First-principles data

Calculations on trigonal CrKCsO4 [P3m1] with r²SCAN yield a magnetic moment of 0.0 μB per atom.
Calculations on trigonal MoWC [P31m] with r²SCAN yield a magnetic moment of 0.0 μB per atom.
With r²SCAN, we obtain for hexagonal Zr2Na5S3 [P-6m2] a magnetic moment of 0.1 μB per atom.
Calculations on hcp Ge with r²SCAN yield a magnetic moment of 0.0 μB per atom.
With r²SCAN, we obtain for monoclinic Hg5Sm3Li8 [C2] (remark: 4f moments left out) a magnetic moment of 0.0 μB per atom.
Calculations on rhombohedral NbSn2CrO6 [R3] with r2SCAN+rVV10 yield a magnetic moment of 0.0 μB per atom.
With r²SCAN, we obtain for tetragonal Ni4Fe4C [I4/mmm] a magnetic moment of 1.5 μB per atom.
Calculations on pyrite-type OsO2 with r²SCAN yield a magnetic moment of 0.0 μB per atom.
With r2SCAN+U, we obtain for monoclinic MnCuAg2O4 [C2/m] a magnetic moment of 0.2 μB per atom.
Calculations on rhombohedral Fe3Ni3O8 [R-3m] with r2SCAN+U yield a magnetic moment of 0.0 μB per atom.
Calculations on NaEuTiO4 [Cmcm] with r²SCAN yield a magnetic moment of 0.9 μB per atom.
Calculations on Pb2TiTcO6 [Pm] with r²SCAN yield a magnetic moment of 0.0 μB per atom.
With r²SCAN, we obtain for rhombohedral NaBH4 [R3m] a magnetic moment of 0.0 μB per atom.
With r²SCAN, we obtain for tetragonal Ni6TiGe [P4/mmm] a magnetic moment of 0.0 μB per atom.
Calculations on rhombohedral LaKO2 [R-3m] with r2SCAN+U yield a magnetic moment of 0.0 μB per atom.
With HSEsol, we obtain for KCaInAs2 [I-4m2] a magnetic moment of 0.0 μB per atom.
With r2SCAN+U, we obtain for monoclinic Cr3AgO8 [C2/m] a magnetic moment of 0.0 μB per atom.
With PBE, we obtain for tetragonal Ga2Se5 [I4/m] a magnetic moment of 0.0 μB per atom.
With r2SCAN+U, we obtain for rhombohedral TiNiLu2O6 [R3] a magnetic moment of 0.0 μB per atom.
With r²SCAN, we obtain for Zr4CoP [I422] a magnetic moment of 0.0 μB per atom.
With PBE, we obtain for Ba3V2O8 [R-3m] a magnetic moment of 0.0 μB per atom.
With r²SCAN, we obtain for LaRuSi [P4/nmm] a magnetic moment of 0.0 μB per atom.
With r²SCAN, we obtain for hexagonal Hf2Se [P63/mmc] a magnetic moment of 0.0 μB per atom.
With r²SCAN, we obtain for monoclinic Cu2Ge2O7 [C2/m] a magnetic moment of 0.0 μB per atom.
Calculations on rhombohedral RhFe3O6 [R3] with r²SCAN yield a magnetic moment of 0.5 μB per atom.
Calculations on orthorhombic AuLaO3 [Ama2] with HSE06 yield a magnetic moment of 0.0 μB per atom.
With r²SCAN, we obtain for tetragonal Be3Cu2Se4 [P-4m2] a magnetic moment of 0.0 μB per atom.
Calculations on cubic VCu6O8Br [Fm-3m] with r²SCAN yield a magnetic moment of 0.2 μB per atom.
Calculations on cubic Be3Co4B [Im-3m] with r²SCAN yield a magnetic moment of 0.0 μB per atom.
Calculations on monoclinic Al2YGdO6 [P21/m] with r²SCAN yield a magnetic moment of 0.0 μB per atom.
With r²SCAN, we obtain for rhombohedral Hf4O5S3 [R3] a magnetic moment of 0.0 μB per atom.
Calculations on trigonal Be3Ba2O5 [P-3c1] with r²SCAN yield a magnetic moment of 0.0 μB per atom.